Q: What does r²SCAN with HSE06 band edges give for W substituting for Ta (W_Ta) in Ba3NaO6Ta (#167) (optimal growth conditions for forming the defect)?
A: The formation energy for E_F in the middle of the band gap is -1.14 eV.

Q: What does r²SCAN with HSE06 band edges give for Nb substituting for Ti (Nb_Ti) in O4TiZn2 (#95) (remark: further charges may be stable)?
A: The donor level (+1/0) above E_v is 3.63 eV and the donor level (+1/0) below E_c is 0.53 eV.

Q: What does r²SCAN+SOC give for Fe2GeNb (#225)?
A: The iron orbital moment m_orb for S ∥ c is 0.040 μB and the orbital moment per Fe atom (M ∥ a) is 0.038 μB.

Q: What does r²SCAN give for IrNiZr2 (#38)?
A: The electric field gradient V_zz at Ir is 23.7 ×10²¹ V/m² and the electric field gradient asymmetry η at the iridium nucleus is 0.29.

Task: estimate the r²SCAN result for amorphous NbYO4 on 4H-SiC (remark: a learned potential made the glass).
Answer: density of the dielectric 4.746 g/cm^3 and optical permittivity of the dielectric 4.052

Task: estimate the r²SCAN result for Ca2Sr7 (#162).
Answer: magnetic moment at the Ca site -0.03 μB

Task: estimate the r²SCAN+SOC result for electrons in Sc2Mo3Si4 (Pnma) (remark: The undoped crystal's own electrons and holes change the coefficient by 10 μV/K or more up to 10²¹ per cm³ at 300 K, up to 10²¹ at 600 K and up to 10²¹ at 900 K, and the second set's often at heavier doping and lower temperature too. Those values, of which some even have their sign reversed, hang on the overlap, and on giving electrons and holes the same relaxation time).
Answer: S at carrier concentration 1e+20 cm⁻³ and T = 300 K -3 uV/K

Q: What does r²SCAN give for AsMnSe (#31)?
A: The Weiss temperature θ_W is 527 K.

Task: estimate the r²SCAN result for Mn3NPd antiperovskite.
Answer: square root of the per-axis mean-square displacement (MSD) of Mn at 0 K 0.043 Å, square root of the per-axis mean-square displacement (MSD) of Pd at 0 K 0.038 Å and square root of the per-axis mean-square displacement (MSD) of N at 0 K 0.053 Å

Q: What does r²SCAN+U give for In2Mn3O8 (#2)?
A: The average net Bader charge per Mn atom is 1.89 e, the average net Bader charge per In atom is 1.99 e and the average net Bader charge per O atom is -1.21 e.

Task: estimate the r²SCAN+rVV10 with HSE06 band edges result for La substituting for Ba (La_Ba) in laurionite-type BaHIO (optimal growth conditions for forming the defect) (remark: further charges may be stable).
Answer: formation energy for E_F in the middle of the band gap 1.14 eV

Q: What does r²SCAN+SOC give for Hf3Te8V (#166)?
A: The orbital magnetic moment of vanadium with spins along [1 −1 0.20] is -0.025 μB and the orbital moment μ_L of V with magnetisation parallel to [110] is -0.011 μB.

Task: estimate the r²SCAN+U result for HoCrO4 (I4122).
Answer: square root of the per-axis mean-square displacement (MSD) of Ho at 0 K 0.030 Å, square root of the per-axis mean-square displacement (MSD) of Cr at 0 K 0.036 Å and square root of the per-axis mean-square displacement (MSD) of O at 0 K 0.060 Å

Task: estimate the r²SCAN+rVV10 result for Ca5P3 (#140).
Answer: volume 24.7 Å^3/atom

Q: What does r²SCAN give for the 193Ir Mössbauer resonance in BaCuIrNi (#160)?
A: The electric quadrupole splitting at the iridium nucleus is 1.37 mm/s, the electric field gradient V_zz at Ir is 8.85 ×10²¹ V/m² and the electric field gradient asymmetry η at the iridium nucleus is 0.00.

Q: What does r²SCAN with HSE06 band edges give for Re substituting for Ti (Re_Ti) in rutile O2Ti?
A: The luminescence band width at 300 K for capture of a hole by the defect with charge +2 is 0.63 eV.